Calculated properties

A substitutional Al impurity at the Fe site in monoclinic FeCo2NiB4 (No. 6) (1 of 4 replaced) was studied in GGA-PBEsol, where its mean density of states in a window of roughly ±0.4 eV centred on E_F equals 0.419 states/eV per atom.
A substitutional Al impurity at the Pt site in tetragonal Hf4PtPd (No. 123) (1 of 4 replaced) was studied in HSE06 hybrid DFT, where its mean density of states in a window of roughly ±0.4 eV centred on E_F equals 0.493 states/eV per atom.